According to r2SCAN+rVV10, amorphous aluminum zirconium silicon magnesium oxide (Al0.52Zr0.2Si0.19Mg0.09O1.65) (remark: a learned potential made the glass) has a harmonic lattice specific heat C_V at 100 K of 0.215 kJ/(kg K), a harmonic lattice specific heat C_V at 150 K of 0.360 kJ/(kg K), a harmonic lattice specific heat C_V at 200 K of 0.483 kJ/(kg K), a harmonic lattice specific heat C_V at 250 K of 0.583 kJ/(kg K), a harmonic lattice specific heat C_V at room temperature of 0.661 kJ/(kg K) and a harmonic lattice specific heat C_V at 400 K of 0.770 kJ/(kg K).